r²SCAN+rVV10 gives the etch step Br2(g) → Br and Br, at the surface (Br2 breaking its Br-Br bond) on unpassivated hexagonal La2O3(0001) (1.20 nm² cell) a zero-point contribution to the adsorption energy of the reactant of 0.02 eV and a ZPE correction to the reaction energy (separated reactants → product) of 0.03 eV.